Calculated properties

Crystal, Space group, Case, Method, Remark, "Relaxed work of separation (both faces together, in the 1×1 cell) [J/m²]", "Rigid work of separation (both faces together, unrelaxed) [J/m²]", Peak traction (in rigid separation) [GPa], Opening at the peak traction [Å], Rigid work of separation per broken bond [eV]
InP, P63mc, "cleavage on the (10-10) plane, wurtzite structure, cut between atomic planes 2.41 Å apart, with In and P outermost on both sides", r2SCAN, not checked against measurements, 1.262, 2.02, 13.8, 0.6, 1.80